Calculated properties

With DFT-PBEsol, we obtain for diffusion of the interstitial O along the coincidence interface of RuAl(110) with N-terminated TiN(111) (matched at 13:21 surface cells, rotated by 11.3°, TiN strained by 1.7% and -1.2%) (remark: the same calculation in r2SCAN missed its lab check; an idealized interface; metastable, as the host can rebuild around the defect) an E_segr vs the same defect in bulk RuAl (<0 = bound) of -0.55 eV.